Computed values

DFT-PBEsol run on MnNiCu2 (I-4m2), neutral Cu vacancy (site 2 of 2), 32-atom cell finished: mean radial shift ⟨Δr⟩ of the defect's first neighbours (negative if inward) = -0.028 Å, maximum atomic displacement in the host lattice = 0.085 Å
DFT-r2SCAN run on Nb5 Ru3 (P4/mmm), point defect V_Ru⁰ (site 2 of 2), 32-atom cell finished: mean radial shift ⟨Δr⟩ of the defect's first neighbours (negative if inward) = -0.073 Å, maximum atomic displacement in the host lattice = 0.081 Å
DFT-r2SCAN run on Ga5 In1 Sb6 (P3m1), point defect In_Ga⁰ (site 1 of 5), 48-atom cell finished: mean radial shift ⟨Δr⟩ of the defect's first neighbours (negative if inward) = 0.117 Å, maximum atomic displacement in the host lattice = 0.181 Å
DFT-PBEsol run on Cu1 Ni1 Y1 (Pmma), point defect Y_Cu⁰, 24-atom cell finished: mean radial shift ⟨Δr⟩ of the defect's first neighbours (negative if inward) = 0.149 Å, maximum atomic displacement in the host lattice = 0.421 Å
DFT-r2SCAN run on Cs1 Hg1 Na1 Te2 (C2/m), point defect V_Na⁰, 30-atom cell finished: mean radial shift ⟨Δr⟩ of the defect's first neighbours (negative if inward) = -0.025 Å, maximum atomic displacement in the host lattice = 0.268 Å
DFT-r2SCAN run on Au1 Ba2 (I4/mcm), point defect V_Ba⁰, 24-atom cell finished: mean radial shift ⟨Δr⟩ of the defect's first neighbours (negative if inward) = 0.241 Å, maximum atomic displacement in the host lattice = 1.030 Å
DFT-r2SCAN run on Ag2 Au1 Sn1 (P4/mmm), point defect Sn_Au⁰, 32-atom cell finished: mean radial shift ⟨Δr⟩ of the defect's first neighbours (negative if inward) = 0.064 Å, maximum atomic displacement in the host lattice = 0.108 Å
DFT-r2SCAN run on Ge1 Hf1 Ti1 (P31m), point defect V_Ge⁰ (next to 3 Hf and 6 Ti), 27-atom cell finished: mean radial shift ⟨Δr⟩ of the defect's first neighbours (negative if inward) = -0.162 Å, maximum atomic displacement in the host lattice = 0.375 Å
DFT-PBEsol run on Co1 Rh1 Ti1 Zn1 (F-43m), point defect Rh_Co⁰, 32-atom cell finished: mean radial shift ⟨Δr⟩ of the defect's first neighbours (negative if inward) = 0.036 Å, maximum atomic displacement in the host lattice = 0.037 Å
DFT-r2SCAN run on Ag2 Co1 Sc6 (Amm2), point defect V_Ag⁰, 27-atom cell (remark: doubtful: the result may have an error that comes from the set-up or the analysis) finished: mean radial shift ⟨Δr⟩ of the defect's first neighbours (negative if inward) = -0.041 Å
DFT-r2SCAN run on Ir3 Mn1 (I4/mmm), point defect V_Ir⁰ (site 2 of 2), 32-atom cell finished: mean radial shift ⟨Δr⟩ of the defect's first neighbours (negative if inward) = -0.030 Å, maximum atomic displacement in the host lattice = 0.088 Å
DFT-r2SCAN run on ordered Ta₀.₅Nb₀.₅C (R3m), point defect V_C⁰ (site 2 of 2), 28-atom cell finished: mean radial shift ⟨Δr⟩ of the defect's first neighbours (negative if inward) = 0.024 Å, maximum atomic displacement in the host lattice = 0.056 Å
DFT-r2SCAN run on Ge2 Ir1 Pt1 (P2₁/m), point defect V_Ge⁰ (6-fold site), 32-atom cell finished: mean radial shift ⟨Δr⟩ of the defect's first neighbours (negative if inward) = 0.018 Å, maximum atomic displacement in the host lattice = 0.117 Å
DFT-r2SCAN run on Cd5ZnTe6 (Pm), neutral Cd vacancy (site 4 of 5), 24-atom cell finished: mean radial shift ⟨Δr⟩ of the defect's first neighbours (negative if inward) = -0.184 Å, maximum atomic displacement in the host lattice = 0.225 Å
DFT-r2SCAN run on Ge4 Ni3 Pt1 Ru3 (P3m1), point defect Ru_Ge⁰ (8-fold site), 33-atom cell finished: mean radial shift ⟨Δr⟩ of the defect's first neighbours (negative if inward) = -0.029 Å, maximum atomic displacement in the host lattice = 0.197 Å
DFT-PBEsol run on CaSb2S4 (P1), neutral Ca-on-Sb antisite (site 2 of 4), 28-atom cell finished: mean radial shift ⟨Δr⟩ of the defect's first neighbours (negative if inward) = 0.103 Å, maximum atomic displacement in the host lattice = 0.289 Å
DFT-r2SCAN run on Bi1 Pd8 Pt2 (P-1), point defect V_Pt⁰, 33-atom cell finished: mean radial shift ⟨Δr⟩ of the defect's first neighbours (negative if inward) = -0.037 Å, maximum atomic displacement in the host lattice = 0.126 Å
DFT-r2SCAN run on La1 Zn4 (Cmcm), point defect V_Zn⁰ (site 1 of 3), 30-atom cell finished: mean radial shift ⟨Δr⟩ of the defect's first neighbours (negative if inward) = -0.024 Å, maximum atomic displacement in the host lattice = 0.100 Å
r2SCAN+rVV10 run on N2 Pb1 S2 (P2₁2₁2₁), point defect V_N⁰ (1-fold site), 40-atom cell finished: mean radial shift ⟨Δr⟩ of the defect's first neighbours (negative if inward) = -0.634 Å, maximum atomic displacement in the host lattice = 0.650 Å
DFT-r2SCAN run on Cd1 Ge1 O5 Sn1 (C2/c), point defect V_Sn⁰, 32-atom cell finished: mean radial shift ⟨Δr⟩ of the defect's first neighbours (negative if inward) = 0.173 Å, maximum atomic displacement in the host lattice = 0.714 Å
DFT-r2SCAN run on MgZn2SeTe2 (P3m1), neutral Zn-on-Te antisite (next to 3 Mg and 1 Zn), 24-atom cell finished: mean radial shift ⟨Δr⟩ of the defect's first neighbours (negative if inward) = -0.036 Å, maximum atomic displacement in the host lattice = 0.178 Å
DFT-r2SCAN run on Al1 F6 Fe1 (P-31c), point defect V_Al⁰, 48-atom cell finished: mean radial shift ⟨Δr⟩ of the defect's first neighbours (negative if inward) = 0.242 Å, maximum atomic displacement in the host lattice = 0.244 Å
DFT-r2SCAN run on ordered MgIn₀.₅Ga₀.₅ (P4/mmm), point defect V_Ga⁰, 32-atom cell finished: mean radial shift ⟨Δr⟩ of the defect's first neighbours (negative if inward) = -0.019 Å, maximum atomic displacement in the host lattice = 0.147 Å
DFT-r2SCAN run on Al1 As2 In5 Sb4 (Pm), point defect V_In⁰ (site 4 of 5), 24-atom cell finished: mean radial shift ⟨Δr⟩ of the defect's first neighbours (negative if inward) = -0.208 Å, maximum atomic displacement in the host lattice = 0.240 Å
DFT-r2SCAN run on B1 Hf2 N1 (Cmcm), point defect V_Hf⁰ (7-fold site), 32-atom cell finished: mean radial shift ⟨Δr⟩ of the defect's first neighbours (negative if inward) = -0.002 Å, maximum atomic displacement in the host lattice = 0.111 Å
DFT-r2SCAN run on Al6 Cu1 Ir1 (P4/mmm), point defect V_Ir⁰, 32-atom cell finished: mean radial shift ⟨Δr⟩ of the defect's first neighbours (negative if inward) = 0.011 Å, maximum atomic displacement in the host lattice = 0.303 Å
DFT-r2SCAN run on In4Ga2P5As (Pm), neutral Ga-on-In antisite (site 2 of 4), 24-atom cell finished: mean radial shift ⟨Δr⟩ of the defect's first neighbours (negative if inward) = -0.135 Å, maximum atomic displacement in the host lattice = 0.143 Å
DFT-r2SCAN run on Al5 As3 In1 Sb3 (P3m1), point defect Al_Sb⁰ (site 3 of 3), 36-atom cell finished: mean radial shift ⟨Δr⟩ of the defect's first neighbours (negative if inward) = -0.067 Å, maximum atomic displacement in the host lattice = 0.120 Å
DFT-r2SCAN run on L12 MgPt₃, point defect Pt_Mg⁰, 32-atom cell finished: mean radial shift ⟨Δr⟩ of the defect's first neighbours (negative if inward) = -0.006 Å, maximum atomic displacement in the host lattice = 0.008 Å
DFT-r2SCAN run on P1 Rh3 Y1 (I4mm), point defect V_Y⁰, 25-atom cell finished: mean radial shift ⟨Δr⟩ of the defect's first neighbours (negative if inward) = -0.020 Å, maximum atomic displacement in the host lattice = 0.188 Å
DFT-r2SCAN run on Ag8 Al3 (C2/m), point defect V_Al⁰ (next to 12 Ag), 33-atom cell finished: mean radial shift ⟨Δr⟩ of the defect's first neighbours (negative if inward) = -0.009 Å, maximum atomic displacement in the host lattice = 0.056 Å
DFT-r2SCAN run on Hf1 K2 Li2 Se4 (C2/m), point defect V_K⁰, 27-atom cell (remark: doubtful: the result may have an error that comes from the set-up or the analysis) finished: mean radial shift ⟨Δr⟩ of the defect's first neighbours (negative if inward) = 0.006 Å